Formula; Symmetry; Theory; Extinction coefficient k of the film at 633 nm; Film n at 633 nm
MgGe2B12; No. 62; r²SCAN+rVV10 with the gap of HSE06, with independent particles; 0.00; 2.93
ZnGe2B12; No. 62; r²SCAN+rVV10 with the gap of HSE06, with independent particles; 0.00; 3.07
Mg3PN; No. 221; r²SCAN with the gap of HSE06, with independent particles; 0.00; 2.99
Bi2MoO6; Aea2; r²SCAN with the gap of HSE06, with independent particles; 0.00; 2.40
PbHg3Ti4O12; Im-3; r²SCAN+rVV10 with the gap of HSE06, with independent particles; 0.00; 2.77
Cd2Ga4SiP4S4; No. 81; r²SCAN with the gap of HSE06, with independent particles; 0.00; 2.87
HgAu2O4; No. 88; r²SCAN+rVV10 with the gap of HSE06, with independent particles; 0.00; 2.78
icosahedral boron arsenide (B6As); -; r²SCAN+rVV10 with the gap of HSE06, with independent particles; 0.00; 2.77
Zn3Be2Te5; No. 5; r²SCAN with the gap of HSE06, with independent particles; 0.00; 2.87
Cd3Ga2Si2As4S4; No. 81; r²SCAN with the gap of HSE06, with independent particles; 0.00; 3.04
CaHgTi2O6; No. 121; r²SCAN with the gap of HSE06, with independent particles; 0.00; 2.55